Computed values

Formula	Symmetry	System	Theory	Remark	Substitution energy [eV]
rhombohedral KBS2	R-3c	Rb substitutional on K, on 1 of 6 sublattice sites	PET-OMAD-S (machine-learned potential)	-	0.01
hexagonal SnTe2	P6_3mc	S substitutional on Te (site 1 of 2), on 1 of 16 sublattice sites	r²SCAN	doubtful: it includes the strain energy of another functional's geometry	-0.26
orthorhombic Ti3TaMo8	Immm	W substitutional on Mo (next to 4 Mo, 1 Ta and 3 Ti), on 1 of 24 sublattice sites	r2SCAN+rVV10	-	0.15
tetragonal ZrNi2Si2	I4/mmm	Co substitutional on Ni, on 1 of 10 sublattice sites	r2SCAN+rVV10	-	0.25
NbW2	Fd-3m	Y substituting for Nb, 1 in 8	WC	doubtful: it includes the strain energy of another functional's geometry	-0.15
MnGa2Se4	I-4	Al substituting for Mn, 1 in 5	vdW-DF-cx	doubtful: it includes the strain energy of another functional's geometry	-0.67
tetragonal TiCu3Zn4	P4/mmm	Au substitutional on Cu (site 2 of 3), on 1 of 12 sublattice sites	PBEsol	-	-0.44
L12 Ni3Sn	-	Ga substitutional on Ni, on 1 of 24 sublattice sites	HSE06	doubtful: it includes the strain energy of another functional's geometry	-0.38
tetragonal VIr6Rh	P4/mmm	Fe substitutional on Ir (next to 8 Ir and 4 Rh), on 1 of 24 sublattice sites	r²SCAN	-	-0.09
cubic NaCrF6	Fm-3m	Ca substitutional on Na, on 1 of 4 sublattice sites	PBEsol	-	-4.85
orthorhombic Ga5AlSb6	Pmm2	Sn substitutional on Ga (site 2 of 3), on 1 of 10 sublattice sites	HSE06	doubtful	1.23
AlB2-type VB2	P6/mmm	W substitutional on vanadium, on 1 of 8 sublattice sites	r²SCAN	-	1.96
B2 VRu	Pm-3m	Cr substituting for V, 1 in 16	PBEsol	-	0.49
orthorhombic SrZn2O3	Immm	Ga substitutional on Zn, on 1 of 18 sublattice sites	r²SCAN	-	0.43
CeCu2In	Fm-3m	Au substituting for Cu, 1 in 16	HSE06	doubtful: it includes the strain energy of another functional's geometry	-0.70
Sr2IrAuC	P4/mmm	Ca substituting for Sr, 1 in 12	MACE-MPA-0 (machine-learned potential)	-	-0.10
Ca3Mg4Sc	P4/mmm	Eu substituting for Ca (next to 5 Ca, 8 Mg and 1 Sc), 1 in 12	PET-OMat-S (machine-learned potential)	-	0.00
monoclinic Bi2GeO5	Cm	N substitutional on O (site 3 of 4), on 1 of 20 sublattice sites	r²SCAN	doubtful: it includes the strain energy of another functional's geometry	4.95
TiNbMnRu	P4mm	Re substituting for Mn, 1 in 8	HSE06	doubtful: it includes the strain energy of another functional's geometry	-1.79
monoclinic BaSe3	Pc	Sb substitutional on Se (site 3 of 3), on 1 of 24 sublattice sites	HSE06	doubtful: it includes the strain energy of another functional's geometry	1.30
monoclinic Ga4NP2As	Pm	C substitutional on N, on 1 of 4 sublattice sites	r2SCAN+rVV10	-	1.69
hexagonal YGaO3	P6_3cm	Rh substitutional on Ga, on 1 of 6 sublattice sites	r²SCAN	-	4.44
orthorhombic NbTe5	Cmcm	Ta substitutional on Nb, on 1 of 6 sublattice sites	HSE06+D3(BJ)	-	0.24
trigonal Cr4TiSe8	P-3m1	Bi substitutional on Se (4-fold site), on 1 of 16 sublattice sites	PBEsol	-	1.49
δ-Al3Ni2	P-3m1	Sn substitutional on Al (11-fold site), on 1 of 18 sublattice sites	r²SCAN	-	0.76
orthorhombic MoNi5	Cmmm	Pt substitutional on Ni (site 3 of 3), on 1 of 30 sublattice sites	r2SCAN+rVV10	doubtful: it includes the strain energy of another functional's geometry	-0.45
tetragonal V4CrMn3	P4/mmm	W substitutional on Cr, on 1 of 4 sublattice sites	optB88-vdW	doubtful: it includes the strain energy of another functional's geometry	0.54
B8 AlAs	-	Sn substitutional on Al, on 1 of 18 sublattice sites	HSE06	-	1.16
rhombohedral PtCoO2	R-3m	Cl substitutional on O, on 1 of 14 sublattice sites	LDA	doubtful: it includes the strain energy of another functional's geometry	3.87
tetragonal MnCo2Al	P4/mmm	Cd substitutional on Al, on 1 of 8 sublattice sites	SevenNet-l3i5 (machine-learned potential)	-	2.19
Be2ZnTe3	Cc	Cu substituting for Zn, 1 in 6	PBEsol	-	1.13
trigonal CdHg2Zn5S8	P3m1	Cl substitutional on S (site 5 of 8), on 1 of 24 sublattice sites	r²SCAN	-	0.95